Calculated properties

the reaction CH3OH* → CH2OH* + H* on Rh(111) precovered with 6.0 CO per nm² (1.01 nm² cell) was studied in harmonic transition-state theory on r2SCAN+rVV10//rev-vdW-DF2 (remark: the same calculation in rev-vdW-DF2 missed its lab check on clean surfaces' barriers; any barrier to entering the layer is left out; the slab's lower magnetic state isn't used), where its log10 of the reaction probability per collision from the gas (300 °C, if the layer doesn't block it) equals 0.0. Within harmonic transition-state theory on RPBE//rev-vdW-DF2, the elementary step MoCl5* → MoCl4* + Cl* on Cl-covered Mo(110) with 5.3 preadsorbed Cl atoms per nm² (1.12 nm² of surface per periodic cell) (remark: the layer rearranges into a higher form than its reference, and a lower one may exist; the barrier may be too low, as DFT didn't follow the whole path) is found to have a log10 of the reaction probability per collision from the gas (300 °C, if the layer doesn't block it) of 0.0. Within harmonic transition-state theory on r2SCAN+rVV10//rev-vdW-DF2, the surface reaction BH3* → BH2* + H* over Ru(0001) in the presence of 2.5 adsorbed acac groups per nm² (1.59 nm² cell, acac: acetylacetonate) (remark: the same calculation in rev-vdW-DF2 missed its lab check on clean surfaces' barriers; any barrier to entering the layer is left out) is found to have a log10 of the reaction probability per collision from the gas (300 °C, if the layer doesn't block it) of 0.0. the reaction Cu(acac)2* → Cu(acac)* + acac* on Al-terminated θ-CuAl2(001) precovered with 3.8 CH3 per nm² (1.83 nm² cell, acac: acetylacetonate) was studied in harmonic transition-state theory on optB88-vdW//rev-vdW-DF2 (remark: the same calculation in rev-vdW-DF2 missed its lab check on clean surfaces' barriers; the barrier may be far too high, as the path may not begin at the reactant's lowest pose; the surface itself rearranges; the layer rearranges into a higher form than its reference, and a lower one may exist; the search may have missed a lower arrangement of the layer; an earlier saddle may be higher; may be too fast, as any rise to the separated fragments isn't counted), where its log10 of the reaction probability per collision from the gas (300 °C, if the layer doesn't block it) equals 0.0. Within harmonic transition-state theory on RPBE//rev-vdW-DF2, the reaction Al(CH3)3* → Al(CH3)2* + CH3* on Al/Ni-terminated NiAl(110) precovered with 3.7 (Cp) per nm² (1.64 nm² cell) (remark: the barrier may be too high, as the path starts above the reactants' lowest state; the saddle has no imaginary mode on a rigid slab; the saddle is mainly another motion than the bond's breaking; may be too fast, as any rise to the separated fragments isn't counted) is found to have a log10 of the reaction probability per collision from the gas (300 °C, if the layer doesn't block it) of -24.9. Within harmonic transition-state theory on RPBE//rev-vdW-DF2, AlI3* dissociation to AlI2* + I* on the CoAl(110) surface exposing both Al and Co (remark: it probably has a faster way to split) is found to have a log10 of the reaction probability per collision from the gas (300 °C) of 0.0. the reaction RhCl3* → RhCl2* + Cl* on Si-terminated MnP-type RhSi(011) (axes b < a < c) precovered with 3.8 N(CH3)2 per nm² (1.58 nm² of surface per periodic cell) was studied in harmonic transition-state theory on optB88-vdW//rev-vdW-DF2 (remark: the same calculation in rev-vdW-DF2 missed its lab check on clean surfaces' barriers; the layer rearranges into a higher form than its reference, and a lower one may exist; may be too fast, as any rise to the separated fragments isn't counted), where its log10 of the reaction probability per collision from the gas (300 °C, if the layer doesn't block it) equals 0.0. SiH4* → SiH3* + H* on Si-terminated C54-TiSi2(111) with preadsorbed CH3CH(CH3)O at 4.4 nm⁻² (1.36 nm² of surface per periodic cell) was studied in harmonic transition-state theory on optB88-vdW//rev-vdW-DF2 (remark: the same calculation in rev-vdW-DF2 missed its lab check on clean surfaces' barriers; the layer has a lower arrangement that the search missed; the surface itself rearranges; counts from the reactant's rearranged layer; the top may be too high, as its layer is in a higher form than the reactant's; the search may have missed a lower arrangement of the layer), where its log10 of the reaction probability per collision from the gas (300 °C, if the layer doesn't block it) equals -9.0. Within harmonic transition-state theory on RPBE//rev-vdW-DF2, the decomposition of surface-bound Si3H8 to surface-bound SiH3SiH2 and SiH3 on silicon-terminated CoSi2(111) is found to have a log10 of the reaction probability per collision from the gas (300 °C) of -15.9. Within harmonic transition-state theory on rev-vdW-DF2, the reaction Ir(EtCp)(cod)* → Ir(EtCp)* + cod* on Ir(111) precovered with 5.0 O per nm² (1.61 nm² cell, cod: 1,5-cyclooctadiene) (remark: this method missed its lab check on clean surfaces' barriers; the barrier may be too high, as the path starts above the reactants' lowest state; any barrier to entering the layer is left out; DFT didn't follow the whole path; may be too fast, as any rise to the separated fragments isn't counted) is found to have a log10 of the reaction probability per collision from the gas (300 °C, if the layer doesn't block it) of -7.1.